Compound & Space group & System & Functional & Result \\
\hline
SrPd2Pt3 & P6/mmm & (30-31) surface & GGA-PBEsol & surface energy σ 1.65 J m⁻² \\
MgPb$_{15}$Te$_{16}$ & Im-3m & (211) surface & r²SCAN & surface energy σ 0.32 J m⁻² \\
CaB$_5$O$_7$F$_3$ & Cmc2$_1$ & - & r²SCAN & ρ$_{calc}$ 2.65 g cm⁻³; signed distance to the hull of all other phases (positive above) -21 meV atom⁻¹; cohesive energy of the solid 6.42 eV atom⁻¹ \\
RuNi$_5$Sc$_6$ & Cmmm & - & r²SCAN & ρ$_{calc}$ 5.85 g cm⁻³; signed distance to the hull of all other phases (positive above) 6 meV atom⁻¹; cohesive energy of the solid 4.98 eV atom⁻¹; electronic density of states at the Fermi level N(E$_F$) 0.63 per eV per atom \\